Simulation summary

Within transition-state theory on rev-vdW-DF2//r²SCAN+rVV10, tris(acetylacetonato)ruthenium adsorbed on a full inhibitor layer of (dimethylamino)trimethylsilane (bound by SiMe3(NMe2) + H* → SiC3H9* + C2H7N; 0.7 per nm²) on methylated amorphous SiO$_2$ with 2.8 Si-CH$_3$/nm² and 1.4 OH/nm² (model of SiOCH) (at a gas pressure of 10 Pa, in a 1.45 nm² simulation cell) (remark: not checked against measurements; crowded by its periodic images; one patch of a glass that a learned potential made; the slab may have a lower form; with estimated vibrations) is found to have a log10 of the equilibrium fractional coverage by the intact molecule, ignoring reactions (250 °C) of -6.3.